Simulation summary

With r2SCAN-D4//ωB97X-D3(BJ), we obtain for the gas-phase dissociative ionization e⁻ + GeCl3(SMe) → GeCl2(SMe) + Cl⁺ + 2 e⁻ (remark: not checked against measurements) a thermochemical threshold at 0 K of 16.71 eV.